[LAK ΔSCF on r²SCAN geometries] amorphous HfO2 between Pt(111) electrodes, O atom (bonded to 1 H at 0.99 Å and 3 Hf at 2.23 to 2.66 Å; bonded to the added H; 2.8 Å into the amorphous HfO2 from the electrode's outer plane) at H on O's site (1.9 Å into the amorphous HfO2 from the electrode's outer plane) in a stack (remark: atoms' shifts narrowly missed their lab check; one small model of the interface; the stack has a lower, rebuilt form; includes a wider rearrangement of the stack; atoms move off their sites): defect-induced shift in the O 1s binding energy of the same atom = 1.40 eV
[HSE06 ΔSCF] SiO2 on Si0.75Ge0.25(110) strained to Si, O atom (bonded to 2 Si at 1.61 to 1.68 Å with an angle of 140°; 3.3 Å from the defect's centre; 0.8 Å into the amorphous SiO2 from the interface) at a Si dangling bond (backed by three Si, a centre of the Pb family) (charge -1; 0.5 Å into the Si0.75Ge0.25 from the interface) in a stack (remark: atoms' shifts narrowly missed their lab check; one small model of the interface): defect-induced shift in the O 1s binding energy of the same atom = -0.57 eV
[HSE06 ΔSCF on r²SCAN+rVV10 geometries] dried amorphous SiO2, with strained, exposed Si and 1.4 free OH per nm², O atom (bonded to C and Si; accepting an H bond from O; one of 3 alike) of intact adsorbed (3-aminopropyl)triethoxysilane, coverage 0.69 per nm² (remark: not checked against measurements; one small patch, and a learned potential made the glass; the surface is metastable, as it has a lower form): core-level O 1s binding-energy shift (relative to O bonded to C and Si in gaseous APTES) = 0.89 eV
[HSE06 ΔSCF on r²SCAN geometries] non-crystalline Ga-Zn oxide of metal composition Ga:Zn = 5:1, O atom (of a hydroxyl; neighbours Ga at 1.91 Å (which has 5 O), Zn at 1.91 Å (4 O); H at 0.977 Å; 0.98 Å from the defect) at interstitial H (charge -1; as a hydroxyl; nearest metals Ga at 2.3 Å, Zn at 2.4 Å, Ga at 2.6 Å, Ga at 3.1 Å and Zn at 3.2 Å) (remark: a learned potential made the glass; metals trap two of the electrons; without the cell's charged background, about 0.2 eV higher per unit of positive charge): ΔBE(O 1s) relative to the O mean in the defect-free film = 0.84 eV
[r²SCAN ΔSCF on r²SCAN+rVV10 geometries] adsorbate-free Cu (111) facet, O atom (bonded to H and Si, and to Cu of the surface) of intact adsorbed SiMe3(OH), surface coverage 1.14 nm⁻² (remark: not checked against measurements): core-level O 1s binding-energy shift (relative to O bonded to H and Si in gaseous SiMe3(OH), after adding the adsorbate-free surface's work function) = -0.88 eV, initial-state part of the O 1s shift (relative to O bonded to H and Si in gaseous SiMe3(OH), after adding the adsorbate-free surface's work function) = 1.93 eV, final-state (screening) part of the O 1s shift (relative to O bonded to H and Si in gaseous SiMe3(OH), after adding the adsorbate-free surface's work function) = -2.81 eV
[PBEsol ΔSCF on HSE06 geometries] all-amorphous ZrO2-on-Al2O3 stack, O atom (bonded to 2 Al at 1.74 Å and 1 Zr at 2.50 Å; 1.7 Å from the defect's centre; 1.8 Å into the amorphous Al2O3 from the interface) at an O vacancy (charge +2; 3.0 Å into the amorphous Al2O3 from the interface) in a stack (remark: atoms' shifts narrowly missed their lab check; one small model of the interface; includes a wider rearrangement of the stack): defect-induced shift in the O 1s binding energy of the same atom = 0.33 eV, O 1s core-level shift in the initial-state approximation, with respect to the same atom in the absence of the defect = 0.43 eV, final-state term of ΔE_B(O 1s) relative to the same atom in the defect-free model = -0.10 eV
[PBEsol ΔSCF on HSE06 geometries] all-amorphous Al2O3-on-InGaZn4O7 stack, O atom (bonded to 3 Al at 1.73 to 2.00 Å; 2.4 Å from the defect's centre; 2.1 Å into the amorphous Al2O3 from the interface) at Zn on Al's site (charge -1; 0.2 Å into the amorphous InGaZn4O7 from the interface) in a stack (remark: atoms' shifts narrowly missed their lab check; one small model of the interface): defect-induced shift in the O 1s binding energy of the same atom = -0.70 eV, O 1s core-level shift in the initial-state approximation, with respect to the same atom in the absence of the defect = -0.70 eV, final-state term of ΔE_B(O 1s) relative to the same atom in the defect-free model = 0.00 eV
[HSE06 ΔSCF on r²SCAN+rVV10 geometries] bare Si0.5Ge0.5(100), with buckled dimers (p(2×2)), O atom (bonded to 2 Si of the surface) of adsorbed atomic O, coverage 0.82 per nm² (remark: not checked against measurements; one random arrangement of the alloy; a bond of the surface opens): ΔE_B(O 1s) relative to O bound to 2 H in H2O(g) = -3.90 eV
[LAK ΔSCF on r²SCAN geometries] non-crystalline Ga-Zn oxide of metal composition Ga:Zn = 1:1, O atom (of a hydroxyl; neighbours Zn at 2.06 Å (which has 5 O), Zn at 2.08 Å (4 O), Ga at 2.09 Å (5 O); H at 0.974 Å; 0.97 Å from the defect) at interstitial H (charge -1; as a hydroxyl; nearest metals Zn at 2.5 Å, Ga at 2.6 Å, Ga at 2.6 Å, Zn at 2.7 Å and Zn at 2.9 Å) (remark: a learned potential made the glass; metals trap two of the electrons; without the cell's charged background, about 0.2 eV higher per unit of positive charge): ΔBE(O 1s) relative to the O mean in the defect-free film = 0.83 eV
[r²SCAN ΔSCF on HSE06 geometries] In2O3(001) (bixbyite, Ia-3) with an amorphous Al2O3 overlayer, O atom (bonded to 1 H at 0.98 Å and 2 Al at 1.84 to 1.90 Å; bonded to the added H; 1.7 Å into the amorphous Al2O3 from the interface) at W on In's site with added H (charge +3; spin moment 1 μB; at the interface) in a stack (remark: atoms' shifts narrowly missed their lab check; one small model of the interface; the mean of any spin-split line; includes a wider rearrangement of the stack; includes this model's interface dipole): core-level O 1s binding-energy shift (relative to the mean line inside the bixbyite In2O3 without the defect) = 3.57 eV
[PBEsol ΔSCF on r²SCAN geometries] HfSiO4 (hafnium silicate) in No. 141, oxygen divacancy (VO–VO), charge +2, atom: O with 1 Si at 1.66 Å and 2 Hf at 2.09 to 2.27 Å, 2.4 Å from the defect (remark: such values missed their lab check): O 1s core-electron binding energy shift (ΔCEBE) relative to the pristine lattice = 0.89 eV
[LAK ΔSCF on r²SCAN geometries] amorphous InGaZnO_x (In/Ga/Zn molar ratio 1/2/1), O atom (neighbours Ga at 1.80 Å (which has 4 O), Ga at 1.89 Å (5 O), Ga at 1.97 Å (5 O)), undefected host, quenched structure no. 8 (remark: not checked against measurements; a learned potential made the glass): ΔBE(O 1s) relative to the O mean in the defect-free film = 0.22 eV
[r²SCAN ΔSCF] amorphous In2O3, O atom (of a hydroxyl; neighbours In at 2.24 Å (which has 5 O), In at 2.33 Å (6 O), In at 2.34 Å (6 O); H at 0.971 Å; 0.97 Å from the defect) at interstitial H (charge -1; as a hydroxyl; nearest metals In at 2.5 Å, In at 2.6 Å, In at 2.6 Å, In at 2.7 Å and In at 3.0 Å) (remark: a learned potential made the glass; it may ionize in a larger cell; metals trap two of the electrons, and in HSE06 such forms are almost never as stable as charge +1; includes a lasting rearrangement of the glass; without the cell's charged background, about 0.2 eV higher per unit of positive charge): ΔBE(O 1s) relative to the O mean in the defect-free film = 1.63 eV
[HSE06 ΔSCF on r²SCAN geometries] amorphous InGaZnO_x (In/Ga/Zn molar ratio 5/1/6), O atom (neighbours Ga at 1.85 Å (which has 4 O), Zn at 1.97 Å (4 O), Zn at 2.10 Å (4 O), In at 2.24 Å (6 O); 3.59 Å from the defect) at an O vacancy (charge 0; the missing O was bonded to 2 In and 2 Zn; nearest metals In at 1.8 Å, In at 1.9 Å, Zn at 2.0 Å, Zn at 2.6 Å and Ga at 3.7 Å) (remark: not checked against measurements; a learned potential made the glass): ΔBE(O 1s) relative to the O mean in the defect-free film = 0.73 eV
[PBEsol ΔSCF on r²SCAN+rVV10 geometries] fluorinated bixbyite Y2O3(111), with 3.1 bridging F per nm², O atom (in C2H3O2; bonded to C, and to 2 Y of the surface) of reacted acetic acid (split into C2H3O2 (on Y) and H (on O)), coverage 0.52 per nm² (remark: not checked against measurements; other products may be lower): O 1s binding energy shift relative to O bonded to C in gas-phase AcOH = -1.57 eV
[HSE06 ΔSCF] SiO2 on (001) silicon, O atom (bonded to 1 Si at 1.60 Å and 1 Al at 1.67 Å with an angle of 140°; bonded to the added Al; 3.7 Å into the amorphous SiO2 from the interface) at a Si dangling bond (backed by three O) with Al in place of the Si (charge 0; 3.2 Å into the amorphous SiO2 from the interface) in a stack (remark: atoms' shifts narrowly missed their lab check; one small model of the interface): defect-induced shift in the O 1s binding energy of the same atom = -0.34 eV
[PBEsol ΔSCF on r²SCAN geometries] zircon (ZrSiO4), oxygen divacancy (VO–VO), charge -2, atom: O with 1 Si at 1.59 Å and 1 Zr at 2.02 Å, 4.3 Å from the defect (remark: such values missed their lab check): O 1s core-electron binding energy shift (ΔCEBE) relative to the pristine lattice = -1.20 eV
[HSE06 ΔSCF on r²SCAN geometries] HfZrO4 in Pc, La on Hf's site next to Ta on Hf's site, polar orthorhombic phase, Hf and Zr in alternate (001) planes, charge 0, atom: O with 1 Ta at 1.88 Å, 1 Zr at 2.22 Å and 1 La at 2.43 Å, 1.9 Å from the defect (remark: such values missed their lab check): O 1s core-level shift relative to the same site in the perfect crystal = 0.34 eV, O 1s XPS chemical shift vs. the mean of all oxygen sites in the defect-free crystal = 0.10 eV
[r²SCAN ΔSCF] non-crystalline In-Zn oxide of metal composition In:Zn = 2:1, O atom (of those within 4 Å) whose 1s level changes most at an O vacancy (charge 0) (remark: not checked against measurements; a learned potential made the glass; some sites may ionize in a larger cell; some sites aren't minima in HSE06; some sites include a lasting rearrangement of the glass): site-averaged O 1s CLS in 4-fold indium coordination (5 sites, site BE minus mean O BE in the defect-free film) = -0.08 eV
[r²SCAN ΔSCF on HSE06 geometries] HfO2 on (001) silicon, O atom (bonded to 3 Hf at 2.03 to 2.27 Å; 4.6 Å from the defect's centre; 3.3 Å into the amorphous HfO2 from the interface) at an O vacancy with added H (charge +1; 1.7 Å into the amorphous HfO2 from the interface) in a stack (remark: atoms' shifts narrowly missed their lab check; one small model of the interface; atoms move off their sites; the passivant doesn't stay bonded at the defect): defect-induced shift in the O 1s binding energy of the same atom = 0.35 eV
[HSE06 ΔSCF on r²SCAN geometries] alpha-Al2O3 in R-3c, Ga on Al's site next to a vacancy of O, charge -2, atom: O with 3 Al at 1.82 to 1.90 Å and 1 Ga at 2.15 Å, 1.9 Å from the defect (remark: such values missed their lab check): O 1s core-electron binding energy shift (ΔCEBE) relative to the pristine lattice = -1.42 eV
[HSE06 ΔSCF on r²SCAN geometries] non-crystalline In-Zn oxide of metal composition In:Zn = 1:5, O atom (of a hydroxyl; neighbours Zn at 1.97 Å (which has 4 O), Zn at 2.01 Å (4 O), Zn at 2.06 Å (4 O); H at 1.006 Å; 1.01 Å from the defect) at interstitial H (charge +1; as a hydroxyl; nearest metals Zn at 2.2 Å, Zn at 2.3 Å, Zn at 2.4 Å, Zn at 2.5 Å and Zn at 2.6 Å) (remark: a learned potential made the glass; without the cell's charged background, about 0.2 eV higher per unit of positive charge): ΔBE(O 1s) relative to the O mean in the defect-free film = 1.72 eV
[r²SCAN ΔSCF on r²SCAN+rVV10 geometries] adsorbate-free Pd (111) facet, O atom (bonded to H and C, and to Pd of the surface) of intact adsorbed EtOH, surface coverage 0.95 nm⁻² (remark: not checked against measurements): core-level O 1s binding-energy shift (relative to O bonded to H and C in gaseous EtOH, after adding the adsorbate-free surface's work function) = -1.15 eV, initial-state part of the O 1s shift (relative to O bonded to H and C in gaseous EtOH, after adding the adsorbate-free surface's work function) = 2.06 eV, final-state (screening) part of the O 1s shift (relative to O bonded to H and C in gaseous EtOH, after adding the adsorbate-free surface's work function) = -3.21 eV
[LAK ΔSCF on r²SCAN geometries] amorphous In-Ga-Zn oxide (In:Ga:Zn = 10:1:1), O atom (neighbours In at 2.04 Å (which has 5 O), In at 2.11 Å (5 O), In at 2.14 Å (5 O); 2.62 Å from the defect) at an O vacancy (charge +2; the missing O was bonded to 4 In; nearest metals In at 2.1 Å, In at 2.4 Å, In at 2.4 Å, In at 2.7 Å and In at 3.6 Å) (remark: not checked against measurements; a learned potential made the glass; without the cell's charged background, about 0.2 eV higher per unit of positive charge): ΔBE(O 1s) relative to the O mean in the defect-free film = -0.20 eV
[RPBE ΔSCF on r²SCAN+rVV10 geometries] adsorbate-free Rh (111) facet, O atom (in CO; bonded to C; O-C 1.18 Å) of reacted Cr(CO)6 (split into C4CrO4 (on Rh) and 2 × CO (on Rh)), surface coverage 1.01 nm⁻² (remark: not checked against measurements; other products may be lower): O 1s binding energy shift relative to O bonded to C in gas-phase Cr(CO)6 (work function of the adsorbate-free surface added) = -4.33 eV
[r²SCAN ΔSCF] Ga2O3 with an amorphous structure, O atom (neighbours Ga at 1.86 Å (which has 4 O), Ga at 1.88 Å (5 O), Ga at 1.95 Å (5 O)), undefected host, quenched structure no. 6 (remark: not checked against measurements; a learned potential made the glass): ΔBE(O 1s) relative to the O mean in the defect-free film = 0.30 eV
[LAK ΔSCF on r²SCAN geometries] non-crystalline In-Zn oxide of metal composition In:Zn = 1:3, O atom (neighbours Zn at 1.98 Å (which has 4 O), Zn at 2.02 Å (4 O), In at 2.17 Å (5 O), In at 2.37 Å (6 O)), undefected host, quenched structure no. 6 (remark: not checked against measurements; a learned potential made the glass): ΔBE(O 1s) relative to the O mean in the defect-free film = 0.33 eV
[HSE06 ΔSCF] amorphous Al2O3 on amorphous InGaZnO4, O atom (bonded to 2 Al at 1.72 Å with an angle of 133°; 2.8 Å from the defect's centre; 2.1 Å into the amorphous Al2O3 from the interface) at an O vacancy with added N (charge -1; 1.8 Å into the amorphous Al2O3 from the interface) in a stack (remark: atoms' shifts narrowly missed their lab check; one small model of the interface): defect-induced shift in the O 1s binding energy of the same atom = -0.66 eV
[r²SCAN ΔSCF on r²SCAN+rVV10 geometries] amino-functionalized (001) facet of monoclinic-phase HfO2, carrying 3.8 NH2 bridges and 3.8 OH bridges per nm², O atom (bonded to C, and to Hf of the surface; accepting an H bond from N) of intact adsorbed CO2, surface coverage 0.95 nm⁻² (remark: not checked against measurements; the surface is metastable, as it has a lower form; at best metastable, as a reacted form is lower): O 1s binding energy shift relative to O bonded to C in gas-phase CO2 = -5.57 eV, O 1s binding-energy shift excluding final-state relaxation, relative to O bound to C in gaseous CO2 = -2.96 eV, O 1s BE shift due to final-state effects, referenced to O bound to C in CO2 vapor = -2.61 eV
[r²SCAN ΔSCF on r²SCAN+rVV10 geometries] bare (001) surface of C54-TiSi2, O atom (bonded to 2 Si and Ti of the surface) of reacted Mo(CO)6 (split into C6MoO5 (on Si and Ti) and O (on Si and Ti)), surface coverage 0.64 nm⁻² (remark: not checked against measurements; the thin slab distorts; the surface is metastable, as it has a lower form; other products may be lower): core-level shift (CLS) of O 1s, after addition of the surface's pre-adsorption work function, with respect to O bound to C in the free hexacarbonylmolybdenum(0) molecule = -4.55 eV, initial-state part of the O 1s shift (relative to O bonded to C in gaseous hexacarbonylmolybdenum, after adding the adsorbate-free surface's work function) = -1.87 eV, final-state (screening) part of the O 1s shift (relative to O bonded to C in gaseous hexacarbonylmolybdenum, after adding the adsorbate-free surface's work function) = -2.68 eV
[HSE06 ΔSCF on r²SCAN geometries] amorphous In-Ga-Zn oxide (In:Ga:Zn = 3:1:1), O atom (of a hydroxyl; neighbours In at 2.20 Å (which has 5 O), In at 2.22 Å (5 O), In at 2.40 Å (6 O); H at 1.003 Å; 1.0 Å from the defect) at interstitial H (charge +1; as a hydroxyl; nearest metals In at 2.6 Å, Ga at 2.7 Å, In at 2.7 Å, In at 2.8 Å and In at 2.8 Å) (remark: a learned potential made the glass; without the cell's charged background, about 0.2 eV higher per unit of positive charge): ΔBE(O 1s) relative to the O mean in the defect-free film = 1.02 eV
[PBEsol ΔSCF on HSE06 geometries] SiO2 on GaN(1-100), O atom (bonded to 1 Si at 1.65 Å and 2 Ga at 1.91 to 2.19 Å; 4.8 Å from the defect's centre; 0.8 Å into the amorphous SiO2 from the interface) at an N vacancy (charge +3; 3.4 Å into the GaN from the interface) in a stack (remark: atoms' shifts narrowly missed their lab check; one small model of the interface; not converged with the cell's size): defect-induced shift in the O 1s binding energy of the same atom = 1.81 eV, O 1s core-level shift in the initial-state approximation, with respect to the same atom in the absence of the defect = 2.22 eV